RPBE//rev-vdW-DF2 gives CH3NCH2 adsorbed on N-terminated ε-TaN(10-11) (remark: the same calculation in rev-vdW-DF2 missed its lab check) an adsorption energy (negative if bound) of -2.18 eV and a formation energy (against CH4(g), NH3(g) and H2(g)) of 1.13 eV.
optB88-vdW//rev-vdW-DF2 gives C2H6 adsorbed on Ir(111) (remark: the same calculation in rev-vdW-DF2 missed its lab check) an adsorption energy (negative if bound) of -0.32 eV and a formation energy (against CH4(g) and H2(g)) of 0.39 eV.
r2SCAN+rVV10 predicts that VO(OiPr)3 adsorbed on bare Cu(111) (intact molecule, surface coverage 0.67 nm^-2) (remark: this method missed its lab check) has an adsorption energy (negative if bound) of -1.80 eV.
HSE06-D3//r2SCAN+rVV10 gives SiMe3F adsorbed on α-quartz SiO2(0001) with 9.7 geminal silanols per nm² (intact molecule, surface coverage 0.70 nm^-2) (remark: the same calculation in r2SCAN+rVV10 missed its lab check) an adsorption energy (negative if bound) of -0.45 eV.
r2SCAN+rVV10//rev-vdW-DF2 gives the SiF3CH3 adsorbate on a Mo/Si-terminated (110) slab of tetragonal MoSi2 (remark: the same calculation in rev-vdW-DF2 missed its lab check) an adsorption energy (negative if bound) of -0.50 eV and a formation energy (against CH4(g), SiH4(g), HF(g) and H2(g)) of -4.62 eV.
r2SCAN+rVV10 predicts that H2 adsorbed on TiN(111) with a full monolayer of O at the next N lattice sites and 1/3 ML H bonded to the O (intact molecule, surface coverage 1.08 nm^-2) (remark: not checked against measurements; an idealized termination) has an adsorption energy (negative if bound) of -0.08 eV.
r2SCAN+rVV10//rev-vdW-DF2 gives Co(EtCp)2 adsorbed on Al/Co-terminated CoAl(110) precovered with 1.9 CH3CH(CH2)CH3 per nm² (surface cell area 1.6 nm²) (remark: the same calculation in rev-vdW-DF2 missed its lab check on clean surfaces; the energy of spin polarization is rev-vdW-DF2's; the program warned about an electronic state; the slab's lower magnetic state isn't used) an adsorption energy (negative if bound) of -1.44 eV and a change in adsorption energy from the clean surface (positive if weaker) of 0.36 eV.
RPBE-D3//r2SCAN+rVV10 predicts that tricarbonyl(2,3-dimethylbutadiene)ruthenium adsorbed on amorphous Si2N2O with 1.7 NH2, 3.4 OH and 3.4 NH per nm² (intact molecule, surface coverage 0.85 nm^-2) (remark: not checked against measurements; one small patch, and a learned potential made the glass; the surface is metastable, as it has a lower form) has an adsorption energy (negative if bound) of -0.76 eV.
rev-vdW-DF2 gives a TiBr3 adsorbate on γ-phase TiAl(110) with Al termination (remark: this method missed its lab check) an adsorption energy (negative if bound) of -2.85 eV and a formation energy (against Ti(s), HBr(g) and H2(g)) of -5.57 eV.
r2SCAN+rVV10 predicts that SiMeCl3 adsorbed on bare RuAl(110) (coverage 1.00 per nm², intact) (remark: this method missed its lab check; at best metastable, as a reacted form is lower in r2SCAN+rVV10) has an adsorption energy (negative if bound) of -0.94 eV.
rev-vdW-DF2 gives Hf(OMe)4 adsorbed on bare RuO2(110) (intact molecule, surface coverage 0.85 nm^-2) (remark: the same calculation in r2SCAN+rVV10 missed its lab check; counts from the monomer, though the vapour can be largely dimers) an adsorption energy (negative if bound) of -3.60 eV.
HSE06-D3//r2SCAN+rVV10 predicts that HF adsorbed on a freestanding MoS2 monolayer with one S vacancy per 16 top-layer S sites (intact molecule, surface coverage 0.72 nm^-2) (remark: not checked against measurements) has an adsorption energy (negative if bound) of -0.22 eV.
r2SCAN+rVV10 gives C2H6 adsorbed on bare monoclinic HfO2(-111) (coverage 0.76 per nm², intact) an adsorption energy (negative if bound) of -0.43 eV.
r2SCAN+rVV10//rev-vdW-DF2 gives Ti(CH3CH(CH3)O)4 adsorbed on Si-terminated C54-TiSi2(111) precovered with 17.6 Ti per nm² (1.82 nm² cell) (remark: the same calculation in rev-vdW-DF2 missed its lab check on clean surfaces; may include the slab's own magnetism; an adsorbed state may be short-lived) an adsorption energy (negative if bound) of -5.63 eV and a change in adsorption energy from the clean surface (positive if weaker) of -3.63 eV.
RPBE//rev-vdW-DF2 gives cyclo-CH2CH2CH2CH2CH2CH2CHCH_ads at the Rh(211) surface (remark: the same calculation in rev-vdW-DF2 missed its lab check) an adsorption energy (negative if bound) of -0.79 eV and a formation energy (against CH4(g) and H2(g)) of 7.27 eV.
r2SCAN+rVV10 gives TaCl5 adsorbate on a clean amorphous InGaZnO4 substrate (intact molecule, surface coverage 0.86 nm^-2) (remark: not checked against measurements; partly dissociated, with a bond stretched by over 18%; one small patch, and a learned potential made the glass; a bond of the surface opens) an adsorption energy (negative if bound) of -3.64 eV.